Computed values

CdRb₂P₂Se₆ (P2₁/c); r2SCAN+rVV10; E_hull 0.0 meV/atom; cohesive energy of the solid 3.13 eV/atom; mass density 4.26 g/cm3; vs expt.: density 4.18 g/cm³ (monoclinic, calculated from X-ray cell)
CoNiSn2 (P2/m); DFT (r2SCAN) (remark: metallic, and in good metals electrons carry most of the heat); Pugh ratio (K/G) 1.90; longitudinal wave velocity 4.78 km s⁻¹; sound velocity vT (shear mode) 2.66 km s⁻¹; average acoustic velocity 2.96 km s⁻¹; θ_Debye 343 K; κL,min 0.85 W/(m·K)
PuNa₅S₅ (C2/m); DFT (r2SCAN); ⟨q_Bader⟩(Na) 0.86 e; ⟨q_Bader⟩(Pu) 1.99 e; ⟨q_Bader⟩(S) -1.25 e
Pt₂RhSc₅ (Pbam); DFT (r2SCAN); density of states at the Fermi level 0.71 per eV per atom
Fe₃Mn₃MgP₄ (P6̄m2); DFT (r2SCAN); average interband ε₂ between 800 and 2500 nm 30
RhNiYGe₂ (P4/nmm); DFT (r2SCAN); bare intraband plasma frequency ħω_p 4.04 eV; minimum Drude plasma frequency over polarization directions 2.56 eV; lowest plasmon energy ħω_pl 17.33 eV; negative of the ratio of the real to the imaginary part of the permittivity at 633 nm 0.09; solar-weighted absorptance of an optically thick sample 43 %; luminous transmittance T_lum for a 10 nm thin film 28 %
CuPt₃Pd₆ (P2₁/m); DFT (r2SCAN); copper site moment 0.03 μB
SrAuZnSn2 (I-4m2), 119Sn Mössbauer spectrum; DFT (r2SCAN); Sn isomer shift relative to CaSnO₃ or SnO₂ 1.88 mm/s; quadrupolar splitting for Sn -0.54 mm/s; Vzz(Sn) 6.33 ×10²¹ V/m²; Sn-site field-gradient asymmetry parameter 0.46